First-principles data

Q: What does r2SCAN give for TaWN [P31m]?
A: The computed band gap is 0.0 eV.

Task: estimate the PBEsol result for the Mn4GaC2As(11-20) surface [P-6m2] (4.4 Å film).
Answer: magnetization M 1.1 μ_B/atom

Task: estimate the HSE06 result for a B substitutional on O in MgZr3O [Pm-3m] (1 in 8) (remark: doubtful: it includes the strain energy of another functional's geometry).
Answer: substitution energy 3.6 eV

Task: estimate the r2SCAN result for the (11-20) surface of NiAgAl3 [R3m] (7.1 Å film).
Answer: work function Φ 4.2 eV

Task: estimate the r2SCAN result for Mg2MnCoNi4N2 [I4/mmm] (remark: not the ground state; doubtful: two programs disagree under PBEsol).
Answer: Hill-averaged Young's modulus 206.6 GPa, max. atomic spin moment m_s 3.328 Bohr magnetons, Hill-averaged Poisson ratio 0.298 and v_L (polycrystal) 6.613 km/s

Task: estimate the r2SCAN result for neutral antisite Ni on the Ge sublattice in NiIn2GeO6 [R3] (40-atom cell, from the pure elements).
Answer: E_f 2.8 eV

Task: estimate the r2SCAN result for the La2Ir2Ni(100) surface [Immm] (6.4 Å film).
Answer: DOS within ~0.2 eV of E_F 0.987 states/eV per atom

Task: estimate the PBEsol result for the scheelite calcium tungstate(101) surface (14.2 Å film).
Answer: computed minimum direct band gap 4.175 eV

Task: estimate the PET-OMat-S (machine-learned potential) result for Hf substituting for Ti in TiV3 [Fm-3m] (1 in 8).
Answer: substitution energy 0.5 eV

Q: What does PBEsol give for neutral antisite Al on the Y sublattice in Y3IrPd2Al3 [P31m] (27-atom cell, from the pure elements)?
A: The E_f is 1.0 eV.

Task: estimate the SOGGA result for Sn substituting for Ti (next to 3 C) in Ti5Al2C2N [R-3m] (1 in 20).
Answer: DOS within ~0.4 eV of E_F 0.409 states/eV per atom

Task: estimate the r2SCAN result for an As substitutional on P in PdP3 (palladium triphosphide) [Im-3] (1 in 24).
Answer: substitution energy 0.3 eV

Task: estimate the rVV10 result for a sheet of TiP2S6 [R3] (1 layer).
Answer: effective mass of electrons 5.20 m_0

Task: estimate the HSE06 result for Ta4Nb5Rh [P4/mmm].
Answer: DOS within ~0.2 eV of E_F 0.917 states/eV per atom

Q: What does vdW-DF2 give for the LaO2(010) surface [P-1] (12.7 Å film)?
A: The DOS within ~0.2 eV of E_F is 0.620 states/eV per atom.

Q: What does r2SCAN+D3(BJ) give for an Au substitutional on Cd in Cd2SnSe4 [I-42m] (1 in 10)?
A: The total spin magnetic moment of the cell is 1 Bohr magnetons and the max. atomic spin moment m_s is 0.221 Bohr magnetons.

Task: estimate the PET-OMat-S (machine-learned potential) result for CaRhSb2 [R3m].
Answer: enthalpy of formation -0.6 eV per atom

Task: estimate the PBEsol result for BaSr2CrF8 [P-1] (remark: doubtful).
Answer: direction-averaged hole mass m_h (harmonic mean) 7.035 m_0

Q: What does TASK give for a 2D form of Mo4Te5Se2S (remark: doubtful)?
A: The conduction band minimum below the vacuum level is 3.5 eV.

Q: What does HSE06 give for the Rh3Ga(111) surface [Pm-3m] (8.8 Å film)?
A: The DOS within ~0.2 eV of E_F is 0.619 states/eV per atom.

Q: What does LDA give for Ga2Al3PAs4 [Imm2]?
A: The effective mass of electrons is 0.10 m_0.

Task: estimate the HSE06 result for a Zn substitutional on Hg in Cu2HgSiSeTe3 [Cm] (1 in 4).
Answer: substitution energy -0.6 eV

Q: What does PBEsol give for a Pt substitutional on Nb in Ba3SrNb2O9 [P-3m1] (1 in 4)?
A: The total spin magnetic moment of the cell is 1 Bohr magnetons and the max. atomic spin moment m_s is 0.394 Bohr magnetons.

Q: What does HSE06 give for MgV2Ga4 [I4/mmm]?
A: The DOS within ~0.4 eV of E_F is 0.344 states/eV per atom.

Q: What does r2SCAN+SOC give for an As substitutional on Pt in Cr3Si-type Mo3Pt (1 in 8)?
A: The substitution energy is 0.0 eV.

Q: What does rVV10 give for InBi4Te7 [P-3m1]?
A: The bulk modulus B_0 is 35 GPa.

Task: estimate the r2SCAN+SOC result for the (100) surface of BaNbRhAs2 [I-4m2] (10.2 Å film).
Answer: work function Φ 3.8 eV

Task: estimate the LDA result for neutral antisite Ni on the Ta sublattice in TaNi5 [F-43m] (24-atom cell).
Answer: DOS within ~0.4 eV of E_F 1.257 states/eV per atom

Task: estimate the TM result for the Ag2Al(010) surface [P2_1/m] (10.4 Å film).
Answer: work function Φ 4.2 eV

Q: What does HSE06 give for the Fe5Ir(101) surface [P4/mmm] (10.7 Å film)?
A: The magnetization M is 2.7 μ_B/atom.

Q: What does r2SCAN give for a neutral Ba vacancy in BaScAsO5 [C2/c] (32-atom cell)?
A: The computed largest E_g near the Fermi energy is 3.160 eV and the computed energy gap between occupied and unoccupied states is 0.996 eV.

Task: estimate the PBEsol result for a film, in (110) orientation, of Cs2RbScF6 (about 13 Å thick (on the ordered crystal's own axes), with Cl for the outermost F).
Answer: conduction band minimum below the vacuum level 2.3 eV